Computed values

With r2SCAN meta-GGA, we obtain for LaNiRh (P-6m2) a density of states at the Fermi level of 0.20 per eV per atom.
With r2SCAN meta-GGA, we obtain for BaZn2(BO3)2 (P-1) an electron effective mass m* of 0.52 m_e.